Computed values

tetragonal Al4CoCuRu2 (1 1 0) in P4mm, 6.3 Å slab | DFT-PBEsol | average nearest-neighbor distance ⟨d_NN⟩: 2.488 Å | vertical distance between the film's topmost and bottommost nuclei: 4.377 Å | shortest interatomic distance d_min: 2.342 Å
cubic Ba2GaSn6 (1 1 0) in Fm-3m, 10.8 Å slab | DFT-PBEsol | DOS within ~0.2 eV of E_F: 0.604 states/eV per atom
trigonal Mo3Se2Te6Ti in P3m1, substitutional phosphorus impurity at the tellurium site (site 1 of 6), sublattice concentration 1/18 | rVV10 | substitutional energy: 0.4 eV
monoclinic GdO2 (0 1 0) in C2/m, 7.8 Å slab | HISS | ionisation energy: 5.7 eV
hexagonal Al3CoNi2Zr3 (10-10) in P-62m, 11.7 Å slab | r2SCAN+rVV10 | calculated E_gap: 0.0 eV
hexagonal AlSiY in P-62m | rMS-RPBEl | DOS within ~0.2 eV of E_F: 0.314 states/eV per atom
hexagonal AlInSc (11-20) in P-6m2, 13.9 Å slab | r2SCAN+D3(BJ) | electron work function: 4.3 eV
monoclinic Co2Ni2Ru in C2/m | SevenNet-l3i5 (machine-learned potential) | cell volume per atom: 11 A^3/atom
tetragonal CMn2Sc2Si2 (1 0 0) in I4/mmm, 3.8 Å slab | r2SCAN+rVV10 (remark: doubtful: it includes the strain energy of another functional's geometry) | specific surface energy: 1.7 J/m²
trigonal HfPtS6Ti in P3m1, neutral platinum self-interstitial, 36-atom simulation cell, with respect to the elemental phases | DFT (LDA) (remark: doubtful: it includes the strain energy of another functional's geometry) | ΔE_f: 0.0 eV
tetragonal Ag14InSn in P4/mmm | hybrid DFT (HSE06) | DOS within ~0.4 eV of E_F: 0.249 states/eV per atom
tetragonal CrHf2Si2 in P4/mbm, substitutional tungsten impurity at the chromium site, sublattice concentration 1/6 | DFT (r2SCAN) | DOS within ~0.4 eV of E_F: 0.426 states/eV per atom
cubic AlNbRu2 in Fm-3m, substitutional manganese impurity at the aluminum site, sublattice concentration 1/8 | DFT-PBEsol | substitutional energy: 2.2 eV
rhombohedral NbRb3Se3Te in R3m, neutral niobium monovacancy, supercell size: 32 atoms | hybrid DFT (HSE06) | calculated width of the largest electronic gap close to E_F: 1.155 eV | calculated HOMO-LUMO gap: 1.155 eV | total magnetic moment per cell: 1 Bohr magnetons | largest local magnetic moment (spin contribution): 0.369 Bohr magnetons
orthorhombic CdMgTe3Zn in Imm2 | r2SCAN+rVV10 | formation energy: -0.7 eV per atom
In5Al2N3As4 in R3m, Sn substituting for In (site 5 of 5), 1 in 15 | optB88-vdW | DOS within ~0.4 eV of E_F: 0.077 states/eV per atom
trigonal ScSiTe3 in P-31m, ultrathin sheet, 1 layer thick | r2SCAN+rVV10 | ionisation energy: 5.6 eV
orthorhombic NaO3 (1 0 0) in Imm2, 9.3 Å slab | hybrid DFT (HSE06) | calculated E_gap: 0.0 eV
MgWPt2 in P4/mmm | DFT (r2SCAN) | cell length a: 2.804 Å | length of lattice vector c: 7.863 Å
trigonal N2TiZr in P-3m1 | HISS | DOS within ~0.4 eV of E_F: 0.291 states/eV per atom
monoclinic F3In2 (0 1 0) in C2/m, 4.3 Å slab | DFT (r2SCAN) | average nearest-neighbor distance ⟨d_NN⟩: 2.156 Å | vertical distance between the film's topmost and bottommost nuclei: 2.881 Å | shortest interatomic distance d_min: 2.055 Å
tetragonal Ag2SnZn2 in P4/mbm | DFT (r2SCAN) | cell volume per atom: 18 A^3/atom
tetragonal C2Cr2MoNb in P4mm | DFT-PBEsol | compression modulus: 289 GPa
double perovskite La2LiO6Sb, neutral hydrogen interstitial defect, 40-atom simulation cell, with respect to the elemental phases | r2SCAN+rVV10 | ΔE_f: 2.4 eV